Calculated properties

formula, space group, functional, bulk modulus [GPa]
ordered BeGe₀.₅Si₀.₅As₁.₅P₀.₅, "P1, no. 1", PBEsol, 83